DFT results

DFT (LDA) gives Al_{Si} (site 1 of 4) in Ge2Si2C [Imm2, orthorhombic] (1 in 20) (remark: doubtful: it includes the strain energy of another functional's geometry) a substitution energy of 0.50 eV.
DFT-r2SCAN predicts that ordered PbSi1.5Ge2.5 [Imm2, orthorhombic] has a formation energy of 0.16 eV per atom.
rev-vdW-DF2 gives a 2D form of Ta2W2MoS10 an electron affinity of 5.75 eV.
PET-OMat-S (machine-learned potential) gives the TiNi2Si3 (101) surface [I4/mmm, tetragonal] (7.3 Å film) a surface energy of 1.76 J/m².